First-principles data

Within transition-state theory with Eckart tunneling on PBE0-D3(BJ)//ωB97X-D3(BJ), the oxidative addition reaction RhH(CO)3 + Cl2 → RhHCl2(CO)3 in the gas phase (remark: the same calculation in ωB97M-V missed its lab check on rates; spin-contaminated; may be far slower at low pressure) is found to have a base-10 logarithm of the limiting high-pressure rate constant k_∞ in cm³ molecule⁻¹ s⁻¹ at 100 °C of -21.9, a base-10 logarithm of the limiting high-pressure rate constant k_∞ in cm³ molecule⁻¹ s⁻¹ at 200 °C of -20.4, a base-10 logarithm of the limiting high-pressure rate constant k_∞ in cm³ molecule⁻¹ s⁻¹ at 300 °C of -19.3 and a base-10 logarithm of the limiting high-pressure rate constant k_∞ in cm³ molecule⁻¹ s⁻¹ at 400 °C of -18.4. the gas-phase protolysis MoO2(acac)2 + CH3CH(CH3)OH → MoO2(CH3CH(CH3)O)(acac) + Hacac (Hacac: acetylacetone (enol), acac: acetylacetonate) was studied in transition-state theory with Eckart tunneling on PBE0-D3(BJ)//ωB97X-D3(BJ) (remark: the same calculation in ωB97M-V missed its lab check on rates; overstated, as the saddle lies below the reactants), where its base-10 logarithm of the limiting high-pressure rate constant k_∞ in cm³ molecule⁻¹ s⁻¹ at 100 °C equals -13.2, its base-10 logarithm of the limiting high-pressure rate constant k_∞ in cm³ molecule⁻¹ s⁻¹ at 200 °C equals -13.8, its base-10 logarithm of the limiting high-pressure rate constant k_∞ in cm³ molecule⁻¹ s⁻¹ at 300 °C equals -14.2 and its base-10 logarithm of the limiting high-pressure rate constant k_∞ in cm³ molecule⁻¹ s⁻¹ at 400 °C equals -14.4.